Simulation summary

[optB88-vdW on rev-vdW-DF2 geometries] bare Al(111) substrate, ordered monolayer of the thiol C12H26S (R-SH → RS* + ½ H2, R = dodecyl), 2-molecule cell, 4.15 molecules/nm² (remark: not checked against measurements; noisy by about 0.05 eV): work function of the uncoated surface = 4.21 eV
[rev-vdW-DF2] Fe/W2N(001) (single adatom, clean surface, tetragonal β-Mo2N structure type) (remark: the surface is metastable, as it has a lower form): distance to the nearest N atom (at the easiest hop's saddle) = 2.36 Å, height above the clean surface's outermost atom (at the easiest hop's saddle) = 1.63 Å, Bader charge (at the easiest hop's saddle) = 0.03 e, magnitude of its Hirshfeld spin moment (at the easiest hop's saddle) = 2.97 μB
[r2SCAN + T-matrix and Boltzmann transport] ZnO, zinc-site molybdenum, 1 × 10^20 defects per cm^3, each with charge +2 and 2 unpaired electrons, no scattering by free carriers, mean over crystal directions (remark: this method missed its lab check on dopants that give free carriers; leaves out scattering by the defect's spin or reorientation; rough, as an atom is too loosely held to be harmonic; its structure depends on the supercell's size): lattice thermal conductivity at 300 K (with only the defect's mass change) = 44.9 W/(m K)
[r²SCAN] diamond-structure Si (Fd-3m) in which O replaces 1.56% of the atoms (N_O = 7.7×10²⁰ cm⁻³), ordered neutral dopants, lattice constants fixed at pristine r2SCAN values, dopant site symmetry mm2, SOC neglected (remark: not checked against measurements): shift on doping of the lowest level into which the conduction band edge splits = 0.024 eV, spectral weight of the lowest level into which the conduction band edge splits = 83 %, shift on doping of the second-lowest level into which the conduction band edge splits = 0.166 eV, spectral weight of the second-lowest level into which the conduction band edge splits = 11 %
[r²SCAN] gallium zinc oxide (amorphous, 5 Ga per 1 Zn), O atom (bonded to 3 Ga; 3.27 Å from the defect) at interstitial H (charge +1; as a hydroxyl; nearest metals Ga at 2.3 Å, Zn at 2.3 Å, Ga at 2.6 Å, Ga at 2.7 Å and Ga at 2.8 Å) (remark: not checked against measurements; a learned potential made the glass; includes a lasting rearrangement of the glass; without the cell's charged background, about 0.2 eV higher per unit of positive charge; with the core hole its sign may differ): initial-state O 1s binding-energy shift (relative to its element's mean in the defect-free film) = -0.16 eV, initial-state O 1s binding-energy shift (relative to the same atom without the defect) = 0.04 eV
[r2SCAN+rVV10//rev-vdW-DF2] SiH4 adsorbed on Si-terminated tetragonal MoSi2(112) precovered with 3.6 (Cp) per nm², 1.65 nm² surface supercell (remark: the same calculation in rev-vdW-DF2 missed its lab check on clean surfaces; the search may have missed a lower arrangement of the layer): adsorption energy (negative if bound) = -0.22 eV
[GGA-PBEsol] structurally amorphous Ti60Si15N25, prepared by the melt-quenching technique (remark: a learned potential made the glass): shortest distance from Si to the nearest Si = 2.37 Å, shortest distance from Si to the nearest N = 2.47 Å, shortest distance from Si to the nearest Ti = 2.39 Å, shortest distance from N to the nearest N = 2.43 Å, shortest distance from N to the nearest Ti = 1.92 Å, shortest distance from Ti to the nearest Ti = 2.44 Å
[rev-vdW-DF2] the reaction HCN* → CH* + N* on Al/Cu-terminated η2-CuAl(001) (axes b < c < a) (remark: not checked against measurements): reaction energy (each species adsorbed separately) = -0.06 eV